Calculated properties

crystal, space group, functional, result
ZrCu2NaCl8, #2, r2SCAN+rVV10 shifted to the HSE06 gap, refractive index at 589 nm at 45° to the c axis 1.69; refractive index n at 35° from [010] (λ = 589 nm) 1.92; index of refraction at 589 nm along a principal axis tilted 22° from a 2.00
In2NpCl3F3, Amm2, r2SCAN shifted to the HSE06 gap, "refractive index for 589 nm light polarised parallel to the a-axis 2.29; index of refraction along b at a wavelength of 589 nm 1.89; n (E ∥ c, λ = 589 nm) 2.18"
RuAlLi4O6, #5, r2SCAN shifted to the HSE06 gap, refractive index at 589 nm normal to the ab plane 2.12; refractive index n at 19° from [010] (λ = 589 nm) 2.27; index of refraction at 589 nm along a principal axis tilted 19° from a 2.33
Ag2TlAsCl6, #146, r2SCAN+rVV10 shifted to the HSE06 gap, "real part of the refractive index at 589 nm with the electric field perpendicular to c 2.20; n (E ∥ c, λ = 589 nm) 2.19"
Al2TiI4Br4, C2/m, r2SCAN+U+rVV10 shifted to the HSE06 gap, index of refraction at 589 nm along a principal axis tilted 45° from a 1.95; index of refraction along b at a wavelength of 589 nm 1.98; refractive index at 589 nm at 38° to the c axis 2.03
WTeO6, #148, r2SCAN shifted to the HSE06 gap, "real part of the refractive index at 589 nm with the electric field perpendicular to c 2.32; n (E ∥ c, λ = 589 nm) 2.36"
UI3Cl, #12, r2SCAN+rVV10 shifted to the HSE06 gap, refractive index at 589 nm at 29° to the c axis 2.34; index of refraction at 589 nm along a principal axis tilted 18° from a 2.45; index of refraction along b at a wavelength of 589 nm 2.51
CuIrK2H6, #164, r2SCAN shifted to the HSE06 gap, "real part of the refractive index at 589 nm with the electric field perpendicular to c 1.83; n (E ∥ c, λ = 589 nm) 2.22"
C2H5K2NO5S2, P21/c, r2SCAN+rVV10 shifted to the HSE06 gap, refractive index at 589 nm at 43° to the c axis 1.63; index of refraction at 589 nm along a principal axis tilted 37° from a 1.65; index of refraction along b at a wavelength of 589 nm 1.75
NiTi(PO4)2, R3, r2SCAN+U shifted to the HSE06 gap, "real part of the refractive index at 589 nm with the electric field perpendicular to c 1.89; n (E ∥ c, λ = 589 nm) 1.91"
IrFeCu2O4, #164, r2SCAN+U shifted to the HSE06 gap, "real part of the refractive index at 589 nm with the electric field perpendicular to c 2.94; n (E ∥ c, λ = 589 nm) 2.73"
RhGaCa2O5, #36, r2SCAN shifted to the HSE06 gap, "refractive index for 589 nm light polarised parallel to the a-axis 2.28; index of refraction along b at a wavelength of 589 nm 2.17; n (E ∥ c, λ = 589 nm) 2.09"